Calculated properties

ordered ZnS$_{0.8}$Te$_{0.2}$ (I$\bar{4}$) / DFT (PBEsol) / Debye temperature Θ$_{D}$ from the average sound velocity 317.3 K
Cd5OS4 (I-4m2) / DFT (PBEsol) / Debye temperature Θ$_{D}$ from the average sound velocity 212.4 K
Ag$_{2}$Al$_{2}$Cu (Imm2) / DFT (PBEsol) / Debye temperature Θ$_{D}$ from the average sound velocity 296.0 K
AuInNi$_{3}$ (C2/m) / SevenNet-0 (machine-learned potential) / Debye temperature Θ$_{D}$ from the average sound velocity 198.1 K
Au$_{5}$In (P2/m) / DFT (PBEsol) / Debye temperature Θ$_{D}$ from the average sound velocity 151.7 K
Sr5SnS6 (C2/m) / PET-MAD-S 1.6 (machine-learned potential) / Debye temperature Θ$_{D}$ from the average sound velocity 328.7 K
AgCuSr (P$\bar{6}$m2) / DFT (PBEsol) / Debye temperature Θ$_{D}$ from the average sound velocity 214.5 K
KRb5Br6 (Cm) / HSE06 hybrid DFT / Debye temperature Θ$_{D}$ from the average sound velocity 135.2 K